low-cristobalite SiO2(101) (single-silanol coverage: 4.9 nm⁻²), band of the twist of SiH2 bonded to two O (one mode per cell) at the reacting site after the step O-SiH3* + H2O → O-SiH2(OH)* + H2 (earlier: SiH3(NiPr2) binds at O-H and loses NiPr2 as HNiPr2), A_cell = 1.6 nm² by DFT (PBEsol) (remark: not checked against measurements; the product may have lower forms; rough, from few k-points) → infrared intensity (per cell, summed over both in-plane directions) 27 km/mol
monoclinic hafnium oxide, cobalt interstitial (Co_i), spin state with total moment 0 μB for defect charge -1 and 1 μB for defect charge -2 by HISS (remark: one charge is never the lowest (negative U); this method missed its lab check) → transition level above valence band (-1/-2) 6.28 eV, transition level below conduction band (-1/-2) 0.30 eV
bare Ru(0001), reaction Ru(chd)(CO)3 → Ru(chd)(CO)2* + CO* (Ru(chd)(CO)3 = tricarbonyl(1,3-cyclohexadiene)ruthenium) at a full inhibitor layer of (dimethylamino)trimethylsilane (bound by SiMe3(NMe2) → SiC5H14N* + ½ H2; 1.9 per nm²), 1.57 nm² cell by r²SCAN+rVV10 (remark: not checked against measurements; the inhibitors move aside, over an unknown barrier) → reaction energy (from the separated reactants to the adsorbed products) -3.23 eV
c-silicon, substitutional cobalt (CoSi), charge -2, spin 3/2, about Td symmetry, nucleus: Si with 4 Si at 2.35 to 2.36 Å, 3.84 Å from the atom with the most spin, mean of 12 alike by DD-PBE0 on HSE06 geometries (remark: sensitive to the k-mesh; rough, as it's sensitive to the k-mesh; the isotropic part lacks core polarization) → isotropic ²⁹Si hyperfine coupling a -5.45 MHz, axial ²⁹Si hyperfine coupling b (A∥ = a + 2b) -0.75 MHz